Calculations on the gas-phase dissociative ionization e⁻ + AlMe3(OH2) → AlMe3 + H2O⁺ + 2 e⁻ with B2GP-PLYP-D3(BJ)//ωB97X-D3(BJ) (remark: not checked against measurements) yield a thermodynamic threshold (T = 0 K) of 13.12 eV. Calculations on tricarbonyl(trimethylenemethane)ruthenium adsorbed on a full inhibitor layer of methanesulfonic acid (bound by MeSO3H + OH* → CH3SO3* + H2O; 3.4 per nm²), less one molecule per cell, on amorphous SiO2 surface with an OH density of 4.1 nm⁻² (slab cell with a surface area of 1.45 nm²) with rev-vdW-DF2//r2SCAN+rVV10 (remark: not checked against measurements; one patch of a glass that a learned potential made; the slab has a lower form) yield an E_ads of the molecule (negative = bound) of -0.75 eV. Calculations on the gas-phase reaction SiI3N(CH3)2 → SiI3NCH3 + CH3 with optB88-vdW//PBE0-D3(BJ) (remark: not checked against measurements; a structure keeps a stray imaginary mode) yield a ΔH_rxn at 298 K of 333.2 kJ mol⁻¹. Calculations on the gas-phase electron-impact dissociative ionization WI + e⁻ → W⁺ + I + 2e⁻ with B2GP-PLYP-D3(BJ)//ωB97X-D3(BJ) (remark: not checked against measurements; includes a large, rough spin-orbit shift) yield a thermodynamic threshold (T = 0 K) of 10.63 eV. With transition-state theory on HSE06-D3(BJ)//r2SCAN+rVV10, we obtain for the reaction Mo(CO)6 → Mo(CO)5* + CO at a full inhibitor layer of butyl(dimethylamino)dimethylsilane (bound by SiMe2(nBu)(NMe2) + H* → SiC6H15* + C2H7N; 2.7 per nm²) on amorphous Al2O3 surface with an OH density of 7.2 nm⁻² (10 Pa gas pressure, 1.11 nm² cell) (remark: not checked against measurements; from a constrained structure, not a true saddle; one patch of a glass that a learned potential made; the slab has a lower form; with estimated vibrations) an E_a(from adsorbed state, 250 °C) in the Arrhenius rate law of 6.13 eV, a lg(k/s⁻¹) for the reaction starting from the adsorbed state, 250 °C of -46.8 and a log10 of the reaction probability at 250 °C of -59.5. With DFT-HSE06, we obtain for an O atom (bonded to 2 Si at 1.62 to 1.82 Å and 1 La at 2.48 Å; 0.4 Å into the amorphous SiO2 from the SiO2/HfO2 interface nearest the channel's lower face) in a stack of La-doped HfO2/SiO2 on Si(001) (remark: one small model of the interface) a net charge on O from ground-state IAO population analysis of -0.87 e. Calculations on NC(O)O/Cu(111) with r2SCAN+rVV10//rev-vdW-DF2 (remark: the same calculation in rev-vdW-DF2 missed its lab check) yield a formation energy referenced to gas-phase NH3, CH4, H2O and H2 of 3.84 eV. Calculations on the reaction C4H12NOSi* + H* → C4H13NOSi at a full inhibitor layer of bis(dimethylamino)dimethylsilane (bound by SiMe2(NMe2)2 + H* → SiC4H12N* + C2H7N; 2.0 per nm²) on β-Si3N4(0001) with 6.0 OH and 6.0 NH per nm² (1.50 nm² cell) with ωB97M-V//r2SCAN+rVV10 (remark: r2SCAN+rVV10 missed its lab check on layers' densities and losses; the product isn't quite the equation's; the slab has a lower form) yield a reaction energy after desorption of the gaseous product of 4.66 eV.